Calculated properties

crystal	symmetry	case	functional	result
tetragonal Fe2PtNi9	P4/mmm, #123	-	PBE	ΔEf -0.08 eV/atom
triclinic ordered GaAlSi0.75Ge0.25O5	P1, #1	-	r2SCAN	ΔEf -2.69 eV/atom
alpha-Sn	Fd-3m	(001) surface, 6.5 Å film, hydrogen-capped	LDA	E_vac − E_CBM 3.92 eV
NbWCN	P3m1	Hf substituting for W, 1 in 9	PBE	unit-cell parameter a 2.982 angstrom; c-axis lattice parameter 5.550 angstrom; average distance from the impurity site to the 6 nearest atoms 2.249 angstrom; relative variation of the volume per atom 0.857 %
monoclinic ordered ZnS0.5Se0.25Te0.25	Pm, #6	-	r2SCAN	me* 0.18 m_0
orthorhombic BaGeO3 (001)	P212121, #19	19.3 Å thin film	PBEsol	VBM depth below vacuum 5.31 eV
GeSi3C3Sn	R3m	neutral H interstitial, 32-atom cell	PBE	electronic density of states near the Fermi level (within about 0.4 eV) 0.112 states/eV per atom
tetragonal Mn2FeCo5	I4/mmm, #139	-	MACE-MPA-0 (machine-learned potential)	ΔEf 0.02 eV/atom
tetragonal ordered TlAl0.5In0.5Se2	I-42m, #121	-	r2SCAN	atomic volume 27.8 Å3/atom
LaIrSi3	I4mm	-	r2SCAN	electronic density of states near the Fermi level (within about 0.2 eV) 0.305 states/eV per atom
WMoS3Se	P3m1	neutral W-on-S antisite (site 2 of 3), 24-atom cell	optB88-vdW	net μ_spin per cell 2 Bohr magnetons; largest local spin magnetic moment μ_spin 1.300 Bohr magnetons
trigonal CdZnNF (11-20)	P3m1, #156	8.5 Å thin film	PBEsol	electronic density of states near the Fermi level (within about 0.2 eV) 0.174 states/eV per atom